Calculated properties

crystal & method & remark & formation energy referenced to gas-phase CH₄ and H₂ [eV] \\
\hline
CHCCHC adsorbed on Ir(211) & optB88-vdW//rev-vdW-DF2 & the same calculation in rev-vdW-DF2 missed its lab check & 4.17 \\